First-principles data

Q: What does transition-state theory on rev-vdW-DF2//r2SCAN+rVV10 give for the reaction [C8H20NSi]* + HfCp(NMe2)3 → NMe2* + [C8H20NSi]Hf(C5H5)(NMe2)2* (HfCp(NMe2)3 = (cyclopentadienyl)tris(dimethylamido)hafnium) at a full inhibitor layer of butyl(dimethylamino)dimethylsilane (bound by SiMe2(nBu)(NMe2) → SiC8H20N* + ½ H2; 1.3 per nm²) on bare Cu(111) surface (A = 1.48 nm², P = 10 Pa) (remark: not checked against measurements; a structure isn't fully relaxed; from a constrained structure, not a true saddle; the final products' energy is unknown; with estimated vibrations)?
A: The log10 of the net rate per site in s⁻¹, ignoring competing reactions (150 °C) is -26.6, the log10 of the net rate per site in s⁻¹, ignoring competing reactions (250 °C) is -22.0 and the log10 of the net rate per site in s⁻¹, ignoring competing reactions (350 °C) is -18.9.

Task: estimate the transition-state theory on rev-vdW-DF2//r2SCAN+rVV10 result for the reaction O-H* + SiMe2(tBu)(NMe2) → O-SiMe2(tBu)* + HNMe2 (SiMe2(tBu)(NMe2) = (tert-butyl)(dimethylamino)dimethylsilane) on amorphous HfO2 with 6.7 OH/nm² (A = 1.19 nm², P = 10 Pa) (remark: this method missed its lab check on sticking probabilities; one patch of a glass that a learned potential made).
Answer: log10 of the net rate per site in s⁻¹, ignoring competing reactions (150 °C) -9.5, log10 of the net rate per site in s⁻¹, ignoring competing reactions (250 °C) -8.5, log10 of the net rate per site in s⁻¹, ignoring competing reactions (350 °C) -7.8 and log10 of the net rate per site in s⁻¹, ignoring competing reactions (450 °C) -7.3

Task: estimate the transition-state theory on rev-vdW-DF2//r2SCAN+rVV10 result for the reaction HfCl4 → HfCl3* + Cl* at a full inhibitor layer of butanal (bound by butanal → C4H7O* + ½ H2; 3.8 per nm²), less one molecule per cell, on bare Ru(0001) surface (A = 1.57 nm², P = 10 Pa) (remark: not checked against measurements; from a constrained structure, not a true saddle; the inhibitors move aside, over an unknown barrier; the product can fall back, so it assumes a further step that takes 1 s; with estimated vibrations).
Answer: log10 of the net rate per site in s⁻¹, ignoring competing reactions (150 °C) 3.0, log10 of the net rate per site in s⁻¹, ignoring competing reactions (250 °C) 2.6 and log10 of the net rate per site in s⁻¹, ignoring competing reactions (350 °C) 2.3

Q: What does transition-state theory on r2SCAN+rVV10 give for the reaction O-H* + Mo(NtBu)2(NMe2)2 → O-Mo(NtBu)2(NMe2)* + HNMe2 (Mo(NtBu)2(NMe2)2 = bis(tert-butylimido)bis(dimethylamido)molybdenum) at a full inhibitor layer of acetic acid (bound by AcOH + OH* → C2H3O2* + H2O; 3.4 per nm²) on amorphous SiO2 with 4.1 OH/nm² (A = 1.45 nm², P = 10 Pa) (remark: not checked against measurements; an unconfirmed saddle; one patch of a glass that a learned potential made; the separated products may be too high; the slab has a lower form; with estimated vibrations)?
A: The log10 of the net rate per site in s⁻¹, ignoring competing reactions (150 °C) is -2.9, the log10 of the net rate per site in s⁻¹, ignoring competing reactions (250 °C) is -3.6 and the log10 of the net rate per site in s⁻¹, ignoring competing reactions (350 °C) is -4.0.

Q: What does transition-state theory on r2SCAN+rVV10 give for the reaction N-H* + Ru(EtCp)2 → N-Ru(EtCp)* + EtCpH (Ru(EtCp)2 = bis(ethylcyclopentadienyl)ruthenium) at a full inhibitor layer of benzotriazole (bound by benzotriazole + NH2* → C6H4N3* + NH3; 3.4 per nm²), less one molecule per cell, on a-Si3N4 with 4.3 NH2/nm² and 4.3 NH/nm² (A = 1.16 nm², P = 10 Pa) (remark: not checked against measurements; its edge-sharing tetrahedra may be unusually reactive; one patch of a glass that a learned potential made; the slab has a lower form; with estimated vibrations)?
A: The log10 of the net rate per site in s⁻¹, ignoring competing reactions (150 °C) is -23.8, the log10 of the net rate per site in s⁻¹, ignoring competing reactions (250 °C) is -19.6 and the log10 of the net rate per site in s⁻¹, ignoring competing reactions (350 °C) is -16.6.

Task: estimate the transition-state theory on ωB97M-V//r2SCAN+rVV10 result for the reaction C6H5O* + H* → phenol at a full inhibitor layer of phenol (bound by phenol + OH* → C6H5O* + H2O; 3.6 per nm²) on amorphous Al2O3 with 7.2 OH per nm² (1.11 nm² cell) (remark: r2SCAN+rVV10 missed its lab check on layers' densities and losses; one patch of a glass that a learned potential made; the loss may only thin the layer; the slab has a lower form).
Answer: log10 of the net rate per site in s⁻¹, ignoring competing reactions (150 °C) 3.7, log10 of the net rate per site in s⁻¹, ignoring competing reactions (250 °C) 6.5, log10 of the net rate per site in s⁻¹, ignoring competing reactions (350 °C) 8.1 and log10 of the net rate per site in s⁻¹, ignoring competing reactions (450 °C) 9.0

Task: estimate the transition-state theory on rev-vdW-DF2//r2SCAN+rVV10 result for the reaction Et2S → C2H5S* + C2H5* (Et2S = diethyl sulfide) on bare W(110) surface (A = 1.13 nm², P = 10 Pa) (remark: this method missed its lab check on sticking probabilities; with estimated vibrations).
Answer: log10 of the net rate per site in s⁻¹, ignoring competing reactions (150 °C) 3.9, log10 of the net rate per site in s⁻¹, ignoring competing reactions (250 °C) 4.4, log10 of the net rate per site in s⁻¹, ignoring competing reactions (350 °C) 4.3 and log10 of the net rate per site in s⁻¹, ignoring competing reactions (450 °C) 4.3

Q: What does transition-state theory on rev-vdW-DF2//r2SCAN+rVV10 give for the reaction MoCl5 → MoCl4* + Cl* at a full inhibitor layer of trimethoxy(phenyl)silane (bound by SiPh(OMe)3 → SiC8H11O2* + CH3O*; 1.1 per nm²), less one molecule per cell, on bare TiN(100) slab (A = 1.78 nm², P = 10 Pa) (remark: not checked against measurements; the product can fall back, so it assumes a further step that takes 1 s; with estimated vibrations)?
A: The log10 of the net rate per site in s⁻¹, ignoring competing reactions (250 °C) is 2.3, the log10 of the net rate per site in s⁻¹, ignoring competing reactions (400 °C) is 1.9 and the log10 of the net rate per site in s⁻¹, ignoring competing reactions (550 °C) is 1.7.